First-principles data

formula & space group & case & method & remark & result \\
\hline
AlMe2(OiPr) adsorbed on fluorinated rutile TiO2(110), with 5.2 terminal F and 5.2 bridging F per nm² & - & coverage 0.87 per nm², reacted: split into AlC3H7O (on F and O) and C2H6 (unbound), 2 Al-C bonds opened and 1 C-C bond formed & RPBE-D3//r2SCAN+rVV10 & not checked against measurements; electrons probably enter the slab's conduction band, so it's sensitive to the cell and method; depends on the slab's thickness; counts from the monomer, though the vapour can be largely dimers; the surface is metastable, as it has a lower form; other products may be lower & adsorption energy of the reacted state relative to the gas-phase molecule (negative if exothermic) -4.27 eV \\
reaction Ni(CH2CHCH2)(Cp)* + O* → Ni(Cp)* + CH2CHCH2O* on Ni(111) & - & - & RPBE//rev-vdW-DF2 & the path may rise further; only an estimate, as no saddle converged & activation energy relative to the separately adsorbed reactants 0.25 eV \\
alpha-aluminium oxide & R3̄c & zinc-carbon pair (ZnAl–CO), charge +1, atom: O with 1 C at 1.57 Å, 2 Al at 1.84 to 1.94 Å and 1 Zn at 2.23 Å, 1.6 Å from the defect & r2SCAN & - & ground-state q_Bader(O) -1.37 e; change in O Bader charge relative to the perfect crystal 0.31 e \\
amorphous oxide of In and Zn in the atomic ratio 5:1 & - & In atom (bonded to 5 O at 2.08 to 2.15 Å), no defects, quench #3 & LAK on r2SCAN geometries & such values missed their lab check, which had only other elements; a learned potential made the glass; the sign means little, as η is near 1 & ¹¹⁵In NMR quadrupolar coupling parameter C_Q 123 MHz \\
clean Al(100) surface after addition of 3.1 F/nm² & - & recoil ejection of AlF from the surface, AlF kicked as a unit along the outward surface normal, shared ligands included, bound by 7 Al-Al and 1 F-Al bonds, Al 3.82 Å below the topmost atom, 1.27 nm² supercell, T = 0 K, one 5.907 eV recoil trajectory & r2SCAN molecular dynamics & - & polar ejection angle θ of Al₂F₄ at the moment of escape 13 deg; surface-parallel component of the Al₂F₄ translational energy at escape 0.01 eV; rovibrational kinetic energy of Al₂F₄ as it clears the surface 1.31 eV; slab kinetic energy as Al₂F₄ clears the surface 0.38 eV; largest slab-atom displacement at the moment the ejected Al₂F₄ comes clear 0.26 Å \\
CH₂C on Al-terminated NiAl(100) & - & - & rev-vdW-DF2 & - & minimum bond length from adsorbed-species carbon to surface aluminum 1.99 Å; minimum bond length from adsorbed-species carbon to surface nickel 2.34 Å; length of the C–C bond in the adsorbed state 1.52 Å; length of the C–H bond in the adsorbed state 1.10 Å \\
TaC (tantalum monocarbide) & Fm3̄m & freestanding nanowire (growth direction [100], diameter 0.62 nm), Ta₆C₆ per period, 12 atoms in total & RPBE on rescaled r2SCAN geometries & - & g(E_F), electronic density of states per atom at the Fermi level 0.555 states/(eV atom) \\
HfO2 & Pca21 & La on Hf's site next to Y on Hf's site, in its lowest form at each charge & r2SCAN & not checked against measurements & P_min (q = 0), lowest principal value of the elastic dipole tensor P_ij (P > 0 for expansion) 22.8 eV; second-largest principal component of the elastic dipole tensor for charge state 0 (positive if the defect expands the lattice) 27.2 eV; maximum eigenvalue of the elastic dipole tensor P_ij for q = 0 (positive = expansive) 35.4 eV \\
wurtzite AlN & P63mc & Ca on Al's site next to Ga on Al's site, charge +1, spin 1, about C1 symmetry, nucleus: Ga with 4 N at 1.92 to 1.95 Å, part of the defect, 1.95 Å from the atom with the most spin & DD-PBE0 on HSE06 geometries & - & ⁶⁹Ga quadrupolar coupling constant C_Q 21.8 MHz; N↑ − N↓ in the atom's Voronoi cell -0.006 electrons \\
wurtzite-structure Al₀.₆₇Sc₀.₃₃N containing 2.08 at.% calcium and 2.08 at.% titanium relative to total cations & - & zero stress, one Al₃₀Sc₁₆TiCaN₄₈ SQS supercell, coherent switching path through the planar layered-hexagonal structure & HSE06 on r2SCAN+rVV10 geometries & not checked against measurements & polarisation switching barrier 75.4 meV per formula unit \\
bare Rh(111) surface & - & ordered monolayer of the amine C12H27N (R-NH2 → RNH2*, R = dodecyl), 4.6 × 10¹⁴ molecules/cm², 2 per cell & BEEF-vdW on rev-vdW-DF2 geometries & this kind of calculation missed its lab check; such changes were mostly too negative & work function change upon coating -3.05 eV \\
surface reaction Ir(acac)(CO)₂* → Ir(acac)(CO)* + CO* at the Ir(100) surface & - & acac: acetylacetonate & harmonic transition-state theory on optB88-vdW//rev-vdW-DF2 & the same calculation in rev-vdW-DF2 missed its lab check on barriers; the barrier may be too low, as DFT didn't follow the whole path; it probably has a faster way to split & base-10 logarithm of the forward reaction rate constant in s⁻¹ at 200 °C 13.0; base-10 logarithm of the forward reaction rate constant in s⁻¹ at 300 °C 13.1; base-10 logarithm of the forward reaction rate constant in s⁻¹ at 400 °C 13.1; log10 of the reverse reaction rate per site in s⁻¹ at unit coverages and 300 °C 6.9; log10 of the reaction probability per incident gas molecule at 300 °C 0.0 \\